{"compound": "Gd3Ni6Ga2", "space_group": "Im-3m", "method": "DFT (r2SCAN)", "bulk modulus K [GPa]": 108}
{"compound": "In₅CoTm", "space_group": "#123", "method": "DFT (r2SCAN)", "bulk modulus K [GPa]": 79}
{"compound": "Ni₁₂CaB₆", "space_group": "#166", "method": "DFT (r2SCAN)", "bulk modulus K [GPa]": 195}
{"compound": "BaNi9As5", "space_group": "P63/mmc", "method": "DFT (r2SCAN)", "bulk modulus K [GPa]": 146}
{"compound": "HgAgI₂", "space_group": "#2", "method": "r2SCAN+rVV10", "bulk modulus K [GPa]": 17}
{"compound": "WSnSrO₆", "space_group": "#163", "method": "DFT (r2SCAN)", "bulk modulus K [GPa]": 97}
{"compound": "MnNbTi₄", "space_group": "#12", "method": "DFT (r2SCAN)", "bulk modulus K [GPa]": 145}
{"compound": "C24H46Cl2P2Pd", "space_group": "P-1", "method": "r2SCAN+rVV10", "bulk modulus K [GPa]": 13}
{"compound": "olivine-type TmNaGeO₄", "method": "DFT (r2SCAN)", "bulk modulus K [GPa]": 103}
{"compound": "Fe5Co6Ge", "space_group": "Immm", "method": "DFT (r2SCAN)", "bulk modulus K [GPa]": 197}
{"compound": "Sr4Cu2Al3", "space_group": "C2/m", "method": "DFT (r2SCAN)", "bulk modulus K [GPa]": 29}
{"compound": "ordered InTe₀.₇₅Se₀.₂₅", "space_group": "#13", "method": "r2SCAN+rVV10", "bulk modulus K [GPa]": 52}
{"compound": "MnBiO₄", "space_group": "#109", "method": "r2SCAN+U", "bulk modulus K [GPa]": 151}
{"compound": "NiCo", "space_group": "#62", "method": "DFT (r2SCAN)", "bulk modulus K [GPa]": 225}
{"compound": "CdO", "space_group": "#156", "method": "DFT (r2SCAN)", "bulk modulus K [GPa]": 107, "measured": "CdO (Fm-3m): bulk modulus = 140 GPa"}
{"compound": "TaAgTeO₆", "space_group": "#163", "method": "DFT (r2SCAN)", "bulk modulus K [GPa]": 81}
{"compound": "Ga₃Zn₂Ag₃", "space_group": "#2", "method": "DFT (r2SCAN)", "bulk modulus K [GPa]": 69}
{"compound": "Tb₂CuS₂O₁₂H₄", "space_group": "#14", "method": "DFT (r2SCAN)", "bulk modulus K [GPa]": 80}
{"compound": "GaZn₅Sr₂", "space_group": "#63", "method": "DFT (r2SCAN)", "bulk modulus K [GPa]": 50}
{"compound": "LaAu₂S₄O₁₆", "space_group": "#12", "method": "DFT (r2SCAN)", "bulk modulus K [GPa]": 36}
{"compound": "LaCa₂SbN", "space_group": "#123", "method": "DFT (r2SCAN)", "bulk modulus K [GPa]": 68}
{"compound": "TlKF₄", "space_group": "#144", "method": "DFT (r2SCAN)", "bulk modulus K [GPa]": 55}
{"compound": "GaCuAu₂", "space_group": "#225", "method": "DFT (r2SCAN)", "bulk modulus K [GPa]": 143}
{"compound": "Zn₂CaF₆", "space_group": "#12", "method": "DFT (r2SCAN)", "bulk modulus K [GPa]": 68}
{"compound": "Zn₁₃La", "space_group": "#226", "method": "DFT (r2SCAN)", "bulk modulus K [GPa]": 94}
{"compound": "RhHfGe", "space_group": "#62", "method": "DFT (r2SCAN)", "bulk modulus K [GPa]": 188}
{"compound": "C₃H₇CdNO₆", "space_group": "#33", "method": "r2SCAN+rVV10", "bulk modulus K [GPa]": 28}
{"compound": "AlAsSe₃", "space_group": "#12", "method": "r2SCAN+rVV10", "bulk modulus K [GPa]": 22}
{"compound": "Tl3BrF2", "space_group": "P21/m", "method": "r2SCAN+rVV10", "bulk modulus K [GPa]": 19}
{"compound": "SrErCuS3", "space_group": "Cmcm", "method": "DFT (r2SCAN)", "bulk modulus K [GPa]": 62}
{"compound": "ZnIr₂Si", "space_group": "#123", "method": "DFT (r2SCAN)", "bulk modulus K [GPa]": 238}
{"compound": "ordered Ge₀.₅Si₀.₅", "space_group": "#4", "method": "DFT (r2SCAN)", "bulk modulus K [GPa]": 84}